First-principles data

Al substituting for Sn (site 1 of 2) in SnGe5 (space group P3m1) (1 in 8) was studied in HSE06 (remark: doubtful: the cell isn't fully relaxed), where its computed highest occupied to lowest unoccupied eigenvalue gap equals 0.000 eV.
Within PET-OMat-S (machine-learned potential), a neutral S vacancy (site 3 of 3) in HgZn3S3Te (space group R3m) (32-atom cell, from the pure elements) is found to have a formation energy of 3.61 eV.
ZrCoZnIn (space group F-43m) was studied in r²SCAN+rVV10, where its density of states N(E) averaged over approximately E$_{F}$ ± 0.4 eV equals 0.432 states/eV per atom.
Within r²SCAN, the Rb$_{2}$HOCl (010) surface (space group P2$_{1}$/m, monoclinic) (slab thickness = 8.8 Å) is found to have an electron affinity of 1.04 eV.
A tantalum substitutional on indium (Ta$_{In}$) in Bi2Te3-type In$_{2}$Te$_{3}$ (space group R$\bar{3}$m, rhombohedral) (25% Ta doping) was studied in LDA, where its density of states N(E) averaged over approximately E$_{F}$ ± 0.4 eV equals 0.506 states/eV per atom.
The (0001) surface of Cs2ThI6 (space group P-3m1) (20.5 Å film) was studied in HSE06, where its electron affinity equals 2.40 eV.
Sc$_{4}$Y$_{2}$P$_{2}$As$_{3}$Sb (space group Cm, monoclinic) was studied in HSE06, where its computed energy gap equals 0.00 eV.
A sheet of Ta2S (space group P4/nmm) (1 layer) was studied in LDA, where its density of states N(E) averaged over approximately E$_{F}$ ± 0.2 eV equals 0.725 states/eV per atom.
the Fe$_{7}$Mn (100) surface (space group Cmmm, orthorhombic) (slab thickness = 5.6 Å) was studied in HSE12s, where its computed energy gap equals 0.00 eV.
Nb substituting for Cd in CdIn2O4 (space group I41/amd) (1 in 4) was studied in HSE06 (remark: doubtful: it includes the strain energy of another functional's geometry), where its substitution energy E$_{sub}$ equals 0.31 eV.
Within HSE06, a carbon substitutional on oxygen (C$_{O}$) (site 1 of 3) in B-V$_{2}$O$_{5}$ (space group C2/c, monoclinic) (10% C doping) (remark: doubtful) is found to have a max. atomic spin moment m$_{s}$ of 0.882 μ_B.
Within LDA, a sulfur substitutional on selenium (S$_{Se}$) (3-fold site) in a sheet of HfSe$_{3}$ (1-in-48 replacement) is found to have a computed largest gap near E$_{F}$ of 0.545 eV and a computed highest occupied to lowest unoccupied eigenvalue gap of 0.545 eV.